Simulation summary

- AgPb2As3 [Cc], on the lattice of AgGe2As3: WC mean density of states in a window of roughly ±0.4 eV centred on E<sub>F</sub> 0.443 states/eV per atom